First-principles data

AFQMC on cohesion (against r2SCAN) gives tetragonal CaAg₂SnS₄ (P-42m) a cohesive energy correction ΔE_coh from AFQMC of 0.01 eV atom⁻¹.
AFQMC on cohesion (against r2SCAN) predicts that cubic SiF₄ (F-43m) has a cohesive energy correction ΔE_coh from AFQMC of 0.02 eV atom⁻¹.
AFQMC on cohesion (against r2SCAN+rVV10) predicts that tetragonal Li₂CaSiO₄ (I-42m) has a cohesive energy correction ΔE_coh from AFQMC of -0.10 eV atom⁻¹.
AFQMC on cohesion (against r2SCAN) gives MgIn2N2 (R-3m) a cohesive energy correction ΔE_coh from AFQMC of 0.08 eV atom⁻¹.